Mg-MOF-74 with Mn substituted at 3 of the six metal sites and Cl on the linker rings | r²SCAN-D4 | binding of PH3 71.2 kJ/mol | density 1.26 g/cm³ | largest sphere that passes 8.5 Å
Mg-MOF-74 with Ni substituted at 2 of the six metal sites and F on the linker rings | PBE-D4 | binding of PH3 96.6 kJ/mol | binding of CO2 44.8 kJ/mol | largest sphere that fits 11.2 Å | largest sphere that passes 9.7 Å